Computed values

Q: What does rev-vdW-DF2//r²SCAN+rVV10 give for TiCl4 adsorbed on fluorinated hexagonal La2O3(0001), with 15.0 F per nm² (molecular adsorption, coverage 0.83 nm⁻²) (remark: not checked against measurements; one of several forms of this termination; the surface is metastable, as it has a lower form)?
A: The adsorption energy E_ads (negative = exothermic) is -0.68 eV.

Q: What does r²SCAN+rVV10//rev-vdW-DF2 give for Rh(CH₂CHCH₂)₃ adsorbate on Si-terminated RhSi(011) with the MnP structure (lattice axes b < a < c) (remark: the same calculation in rev-vdW-DF2 missed its lab check)?
A: The E_ads (negative if bound) is -1.51 eV and the E_f [reference phases: Rh(s), CH₄(g), H₂(g)] is 9.97 eV.

Q: What does ωB97M-V//r²SCAN+rVV10 give for HCOOH adsorbed on amorphous HfO2 with 6.7 OH per nm² (coverage 0.84 per nm², intact) (remark: not checked against measurements; one small patch, and a learned potential made the glass; at best metastable, as a reacted form is lower in r2SCAN+rVV10)?
A: The adsorption energy E_ads (negative = exothermic) is -1.19 eV.

Task: estimate the RPA@PBEsol//r²SCAN+rVV10 result for SiCl₄ on the clean (112̄0) surface of 4H-polytype SiC (molecular adsorption, coverage 0.93 nm⁻²) (remark: not checked against measurements; at best metastable, as a reacted form is lower in r2SCAN+rVV10).
Answer: adsorption energy E_ads (negative = exothermic) -0.43 eV

Task: estimate the RPBE//rev-vdW-DF2 result for atomic Br adsorbed on Mo(110) precovered with 5.3 I per nm² (1.12 nm² cell) (remark: the same calculation in rev-vdW-DF2 missed its lab check on clean surfaces; the layer rearranges into a higher form than its reference, and a lower one may exist).
Answer: E_ads (negative if bound) -2.52 eV and weakening of adsorption relative to the clean surface (positive if weaker) 0.93 eV

Task: estimate the r²SCAN+rVV10 result for SiCl₄/AlN(101̄0)-(NH₂,H) with one NH₂ on every top Al and one H on every top N (molecular adsorption, coverage 1.08 nm⁻²) (remark: not checked against measurements).
Answer: adsorption energy E_ads (negative = exothermic) -1.01 eV

Task: estimate the vdW-DF2 result for SiMe3(NHSiMe3) adsorbed on bare W(110) (coverage 0.88 per nm², intact) (remark: the same calculation in r2SCAN+rVV10 missed its lab check; at best metastable, as a reacted form is lower in r2SCAN+rVV10).
Answer: adsorption energy E_ads (negative = exothermic) -0.56 eV

Task: estimate the r²SCAN+rVV10//rev-vdW-DF2 result for SiCl₃CH₃/t-MoSi₂(112) (Si-terminated) (remark: the same calculation in rev-vdW-DF2 missed its lab check).
Answer: E_ads (negative if bound) -0.46 eV and E_f (vs. CH₄(g), SiH₄(g), HCl(g), H₂(g)) -2.95 eV